Simulation summary

With LDA, we obtain for YCN (space group #12) a calculated band gap of 0.6 eV.
Calculations on AgNCO (space group #160) with HSE06@PBE yield a calculated band gap of 3.2 eV.